Simulation summary

CaCoF6 [R-3m] by PBEsol+SOC → calculated band gap 0.00 eV
cubic WS₃ (tungsten trisulfide) [Pm3̄m, #221] by DFT (PBEsol) → calculated band gap 0.00 eV
orthorhombic MnGeO₂ [Cmc2₁, #36], (010) biaxial strain, ε = -1% by r²SCAN+rVV10 → atomic volume 13.1 A^3/atom
tetragonal AlCu₁₄Mn [P4/mmm, #123] by SevenNet-l3i5 (machine-learned potential) → ΔE_f 0.00 eV per atom
monoclinic Cu₃CdTi₈ [C2/m, #12], +2.4% [001] uniaxial strain by DFT-LDA → density of states N(E) averaged over approximately E_F ± 0.4 eV 0.971 states/eV per atom
triclinic Hg₂Ge₂PAs₃ [P1, #1] by r2SCAN meta-GGA → calculated band gap 0.00 eV
monoclinic MgSnPb₂Te₄ [C2/m, #12] by HSE06 hybrid DFT → calculated band gap 0.67 eV
tetragonal Hg₂SeS [P4̄m2, #115] by HSE06 hybrid DFT (remark: doubtful: it includes the strain energy of another functional's geometry) → ΔE_f -0.25 eV per atom
Sc3VC2P2 [P-3m1] by PBEsol+DMFT → calculated band gap 0.00 eV
Pt5Ge [C2/m] by r2SCAN meta-GGA → ΔE_f -0.20 eV per atom
tetragonal FeCs₃Se₄ [I4/mmm, #139] by HSE06 hybrid DFT (remark: not the ground state; doubtful: two programs disagree under PBEsol) → calculated band gap 0.61 eV
tetragonal Bi₂HoO₄Cl [P4/mmm, #123] by HSE06 hybrid DFT → largest local magnetic moment (spin contribution) 3.961 μB
monoclinic LiS₈ [Cm, #8], at 4.5 GPa by DFT (PBEsol) → atomic volume 18.0 A^3/atom
hexagonal In₃Au₃Pd₂ [P6̄2m, #189] by vdW-DF-C09 → calculated band gap 0.00 eV
trigonal Mg₂TlCsSb₂ [P3̄m1, #164] by MACE-MPA-0 (machine-learned potential) → C44 12.00 GPa, Hill-averaged Poisson ratio 0.246, longitudinal sound speed in the polycrystalline material 2.768 km/s, speed of sound (shear waves, polycrystal) 1.606 km/s, Debye characteristic temperature from elastic data 162.6 K
hexagonal Sn₈Ru [P6̄2m, #189] by PET-OMat-S (machine-learned potential) → ΔE_f -0.03 eV per atom
monoclinic Ag₂BaGeSe₃S [Cm, #8], (010) biaxial strain, ε = +1.5% by PET-MAD-S 1.6 (machine-learned potential) → E(ε) − E(0) 2.357 meV/atom, mean in-plane stress σ_∥ (positive = tensile) 0.950 GPa
orthorhombic LiNa₃S₄ [Amm2, #38] by DFT (PBEsol) (remark: without LO-TO splitting) → top zone-centre optical mode 476 1/cm
CsClF [I4/mmm] by BEEF-vdW → effective mass of electrons 2.79 mₑ
Ba2SrHgO4 [P2/m] by HSE06 hybrid DFT → calculated band gap 2.50 eV
orthorhombic Ga₃Cd [Cmmm, #65], +2% [010] uniaxial strain by WC+SOC → density of states N(E) averaged over approximately E_F ± 0.2 eV 0.360 states/eV per atom, average Fermi velocity 11.77 10⁵ m/s
tetragonal NiCo₄RhRu₂ [P4/mmm, #123] by r2SCAN meta-GGA (remark: doubtful) → ΔE_f 0.14 eV per atom
Ge4Sb2S7 [R-3m], -1% uniaxial strain along [1-100] by HSE06 hybrid DFT → calculated band gap 0.55 eV
Mn2Au4Zn3 [C2/m] by HSE06 hybrid DFT → atomic volume 16.4 A^3/atom
rhombohedral HgZn₃S₂Se₂ [R3m, #160] by HSE06 hybrid DFT → calculated band gap 1.73 eV
trigonal Co₅Ge [P3̄m1, #164], at 10 GPa by DFT-LDA → calculated band gap 0.00 eV
monoclinic MgSnPbSe₃ [P2₁/m, #11] by SOGGA → atomic volume 27.5 A^3/atom
orthorhombic Ga₂Ca₂O₅ [Ima2, #46], (001) in-plane biaxial strain of +2%, no out-of-plane cell relaxation by PET-OMat-S (machine-learned potential) → E(ε) − E(0) 9.043 meV/atom, mean in-plane stress σ_∥ (positive = tensile) 5.515 GPa
Au2AgSn4 [R-3m], at 4.5 GPa by r2SCAN meta-GGA → lattice constant a 4.471 Å, lattice parameter c 27.68 Å, calculated density 10.15 g/cm3, ⟨d_NN⟩ 2.778 Å, distance from silver to the closest atom in its first coordination shell 2.743 Å, distance from Ag to its farthest first-shell neighbor 2.895 Å
B2 iron monosilicide, (111) biaxial strain, ε = +1.5% by DFT-LDA (remark: doubtful: the k-mesh, or the interpolation on it, may be too coarse) → density of states N(E) averaged over approximately E_F ± 0.2 eV 0.332 states/eV per atom, average Fermi velocity 1.632 10⁵ m/s
SnWO5 [C2], +2% uniaxial strain along [010] by M06-2X → calculated band gap 7.05 eV
orthorhombic Mn₂PdCo₃ [Amm2, #38] by PET-OMat-S (machine-learned potential) → atomic volume 11.6 A^3/atom